{"formula": "a-Si3N4 with 4.3 NH2/nm² and 4.3 NH/nm²", "case": "surface N atom (bonded to 2 H and Si, and to Ti of the adsorbate; donating 2 H bonds to N; 0.8 Å below the adsorbate-free surface's top heavy atom) beside intact adsorbed Ti(NMe2)4, surface coverage 0.86 nm⁻²", "xc": "HSE06 ΔSCF on r2SCAN+rVV10 geometries", "remark": "its lab check passed, but had no case like this; one small patch, and a learned potential made the glass; the surface is metastable, as it has a lower form; partly dissociated, with a bond stretched by over 18%; a bond of the surface opens", "nitrogen 1s ionisation energy referred to the adsorbate-free surface's vacuum level after calibration against a single measured line [eV]": 402.53, "N 1s core-level shift with respect to the substrate line [eV]": 1.45}
{"formula": "am-SiO2 with a surface OH concentration of 4.1 per nm²", "case": "N atom (in C4H12NSi; bonded to 2 C and Si; accepting an H bond from O) of the adsorbed product of the step O-H* + SiMe2(NMe2)2 → O-SiMe2(NMe2)* + HNMe2, surface coverage 0.69 nm⁻²", "xc": "PBEsol ΔSCF on r2SCAN+rVV10 geometries", "remark": "its lab check passed, but had no case like this; one small patch, and a learned potential made the glass; the surface is metastable, as it has a lower form; the product may have lower forms", "nitrogen 1s ionisation energy referred to the adsorbate-free surface's vacuum level after calibration against a single measured line [eV]": 404.75}
{"formula": "am-HfO2 with a surface OH concentration of 6.7 per nm²", "case": "N atom (bonded to 2 C and Hf, and to Hf of the surface) of intact adsorbed HfCp(NMe2)3, surface coverage 0.84 nm⁻²", "xc": "PBEsol ΔSCF on r2SCAN+rVV10 geometries", "remark": "its lab check passed, but had no case like this; one small patch, and a learned potential made the glass; at best metastable, as a reacted form is lower; a bond of the surface opens", "nitrogen 1s ionisation energy referred to the adsorbate-free surface's vacuum level after calibration against a single measured line [eV]": 402.86}
{"formula": "Ru(0001), with a quarter layer of O in hcp hollows (2×2)", "case": "N atom (bonded to 2 H and C, and to Ru of the surface; donating an H bond to O) of intact adsorbed BuNH2, coverage 0.99 per nm²", "xc": "RPBE ΔSCF on r2SCAN+rVV10 geometries", "remark": "its lab check passed, but had no case like this", "Fermi-referenced N 1s XPS binding energy calibrated to a single measured peak [eV]": 399.64}